First-principles data

formula & symmetry & case & theory & result \\
\hline
VCoCuGa & F-43m, cubic & - & r2SCAN meta-GGA & electron density-of-states effective mass 3.7 m0; conduction band effective density of states N$_c$ at 300 K 1.8e+20 per cm³; E(next same-spin CB) − E(lowest CB) 0.23 eV; hole effective mass 2.4 m0; m$_h$* (DOS) 5.4 m0; effective DOS N$_v$ (T = 300 K) 3.1e+20 per cm³ \\
GdInI6 & C2 & - & r²SCAN+rVV10 & average atomic basin volume of gadolinium from Bader analysis 18.2 Å3; average atomic basin volume of indium from Bader analysis 17.7 Å3; average atomic basin volume of iodine from Bader analysis 48.7 Å3 \\
Rb$_3$HgMn$_2$Cl$_9$ & P-3m1, trigonal & - & r²SCAN+U+rVV10 & electron mass m* in the basal (ab) plane 0.35 m0; electron effective mass along the c axis 0.49 m0 \\
Ti$_3$C$_2$P & P6$_3$/mmc, hexagonal & - & r2SCAN meta-GGA & mean atoms-in-molecules (AIM) charge on Ti 1.70 e; mean atoms-in-molecules (AIM) charge on C -1.90 e; mean atoms-in-molecules (AIM) charge on P -1.29 e \\
Pd$_3$Ag & Pmm2, orthorhombic & - & r2SCAN meta-GGA & ρλ figure of merit along the worst transport axis 13.2 ×10⁻¹⁶ Ω m²; transport spin polarization 7 % \\
K4La3ScTe8 & R-3m & - & r²SCAN+rVV10 & formation enthalpy -1.66 eV atom⁻¹ \\
CsCo$_2$PuBr$_8$ & R-3, rhombohedral & - & r²SCAN+U & magnetic moment per atom 0.08 Bohr magnetons per atom \\
Nb$_4$Al$_2$C & Fd-3m, cubic & - & r2SCAN meta-GGA & color coordinate L* 79; a* value 1; CIE b* 2; chroma C* 2 \\
SnGeO$_3$ & R-3, rhombohedral & 119Sn Mössbauer spectrum & r2SCAN meta-GGA & Sn isomer shift relative to CaSnO$_3$ or SnO$_2$ 3.38 mm/s; electric quadrupole splitting at the tin nucleus 2.08 mm/s; main component V$_{zz}$ of the EFG tensor at Sn -24.7 ×10²¹ V/m²; tin electric field gradient (EFG) asymmetry parameter 0.29 \\
C$_{10}$H$_{18}$CuN$_2$O$_8$ & P2$_1$/c, monoclinic & - & r²SCAN+rVV10 & C 2p orbital occupancy per atom 2.5; carbon 2p band centre (filled states only, valence band top at zero) -5.99 eV; O 2p orbital occupancy per atom 4.8; oxygen 2p band centre (filled states only, valence band top at zero) -4.62 eV \\
ScCoNiGa & F-43m, cubic & - & r2SCAN meta-GGA & reflectivity at 450 nm 44 %; reflectivity at 550 nm 52 %; reflectivity at 633 nm 49 %; reflectivity at 650 nm 50 % \\
SmAuSn & P6$_3$mc, hexagonal & - & r2SCAN meta-GGA & ρλ figure of merit along the worst transport axis 168 ×10⁻¹⁶ Ω m² \\
TiNbInC & P-6m2 & - & r2SCAN meta-GGA & elastic constant C$_{11}$ 297 GPa; elastic constant C$_{12}$ 98.5 GPa; elastic constant C$_{13}$ 88.0 GPa; elastic constant C$_{33}$ 276 GPa; elastic constant C$_{44}$ 105 GPa \\
Fr$_2$Be$_3$S$_4$ & Ibam, orthorhombic & - & r2SCAN meta-GGA & volume 22.6 Å³ per atom \\
Ni$_3$VSe$_2$S$_2$ & Cmm2, orthorhombic & - & HSE06 hybrid DFT & maximum absolute local magnetic moment on Ni (atomic-sphere integration) 0.94 Bohr magnetons; maximum absolute local magnetic moment on V (atomic-sphere integration) 0.13 Bohr magnetons \\
Sc$_6$C$_2$OS$_3$ & C2/m, monoclinic & - & r2SCAN meta-GGA & unscreened Drude ħω_p 4.00 eV; smallest principal value of unscreened ħω_p 3.52 eV; lowest bulk plasmon energy 12.17 eV; solar-weighted absorptance of an optically thick sample 62 %; daylight transmission at 10 nm thickness 59 %; spectral extent of optical hyperbolicity 0.12 eV \\
Cs5TlF6 & C2/m & - & r²SCAN shifted to the HSE06 gap & direct-transition absorption onset at α = 1 × 10⁴ cm⁻¹ 6.30 eV; calculated offset of the absorption onset above the band gap 0.08 eV; direct-transition absorption onset at α = 10 × 10⁴ cm⁻¹ 6.32 eV; α$_{direct}$ at λ = 589 nm 0.00 per μm; ideal solar cell efficiency η (thickness L = 0.5 μm, direct absorption) 0.0 % \\
RuIr2 & I4/mmm & - & r2SCAN meta-GGA & main component V$_{zz}$ of the EFG tensor at Ru -1.32 ×10²¹ V/m²; ruthenium electric field gradient (EFG) asymmetry parameter 0.00; abs(C$_Q$) for Ru 14.7 MHz; position of the highest-frequency peak in the ruthenium NQR spectrum 4.40 MHz \\
Mg2SnVO6 & P1 & - & r²SCAN+U shifted to the HSE06 gap & principal index of refraction at λ = 589 nm with vibration direction 48° from c 2.04; n (λ = 589 nm, E at 21° to b) 2.07; principal refractive index at 589 nm (23° from a) 2.14 \\
C18H10FeN6Ni & Pnnm & - & r²SCAN+rVV10 & elastic constant C$_{44}$ 2.1 GPa; elastic constant C$_{55}$ 56.4 GPa; elastic constant C$_{66}$ 2.8 GPa \\
Y2Pt2Al & Immm & - & r2SCAN meta-GGA & spectral extent of optical hyperbolicity 0.00 eV; average interband ε₂ between 800 and 2500 nm 31 \\
Sc6Sb2As3Te & C2/m & - & r2SCAN meta-GGA & Te 5p PDOS at E$_F$ (states/eV/Te atom) 0.059 \\
UGeO4 & I41/amd & - & r²SCAN+U shifted to the HSE06 gap & refractive index for 589 nm light polarised normal to the c axis 1.95; refractive index along the c axis at 589 nm 1.99 \\
C$_{14}$H$_{12}$B$_2$O$_4$ & P2$_1$/c, monoclinic & - & HSE06 hybrid DFT & calculated bandgap 3.23 eV \\
AgAlP$_2$S$_6$ & Fdd2, orthorhombic & - & r2SCAN meta-GGA & hole effective mass along the c axis 1.6 m0; hole mass along the b-axis 5.1 m0; hole effective mass along the a axis 10 m0 \\
Ag$_2$HF$_3$ & P-1, triclinic & - & r2SCAN meta-GGA & calculated bandgap 1.15 eV \\
CuSbS$_3$ & R-3, rhombohedral & - & r²SCAN+rVV10 & electron mass m* in the basal (ab) plane 0.11 m0; electron effective mass along the c axis 0.33 m0 \\
K$_2$TiO$_3$ & Cmcm, orthorhombic & - & r2SCAN meta-GGA & hole effective mass along the c axis 1.0 m0; hole mass along the b-axis 3.1 m0 \\
Pd6Cu5Se & Immm & - & r2SCAN meta-GGA & mean atoms-in-molecules (AIM) charge on Pd -0.19 e; mean atoms-in-molecules (AIM) charge on Cu 0.25 e; mean atoms-in-molecules (AIM) charge on Se -0.11 e \\
Cs$_3$Ba$_2$NpO$_6$ & C2/m, monoclinic & - & r2SCAN meta-GGA & neptunium site moment 1.84 Bohr magnetons \\
C$_{14}$H$_{18}$O$_4$ & P2$_1$, monoclinic & - & r²SCAN+rVV10 & electron density-of-states effective mass 4.1 m0; conduction band effective density of states N$_c$ at 300 K 2.1e+20 per cm³; energy of the next conduction band above the lowest one 0.06 eV; hole effective mass 7.4 m0; m$_h$* (DOS) 5.8 m0; effective DOS N$_v$ (T = 300 K) 3.5e+20 per cm³ \\
SrCa2US6 & R3 & - & r²SCAN+rVV10 shifted to the HSE06 gap & static refractive index n(0) 2.33; clamped-ion dielectric permittivity ε(∞) 5.41; 589 nm refractive index 2.54; long-wavelength birefringence 0.017; optical birefringence at 589 nm 0.030; direct-transition absorption onset at α = 1 × 10⁴ cm⁻¹ 2.58 eV \\